Crystal; Method; Formation energy [eV/atom]
Heusler alloy Ru2TiGe; PET-OMATPES (a learned potential that was trained on r²SCAN), at its own relaxed structure and not DFT's; -0.76